{"formula": "baddeleyite-type HfO2", "case": "W_Hf-C_O pair, charge -2, spin 1, on the O site with 4 Hf at a mean 2.20 Å, about C1 symmetry, nucleus: Hf with 6 O at 2.08 to 2.30 Å and 1 C at 2.10 Å, 3.88 Å from the atom with the most spin", "xc": "r²SCAN on HSE06 geometries", "remark": "hardly checked against measurements for such a metal; the isotropic part lacks core polarization", "Hf-177 isotropic HFCC [MHz]": 11.8, "¹⁷⁷Hf dipolar HFC A_dip (A∥ = A_iso + 2A_dip) [MHz]": 1.31}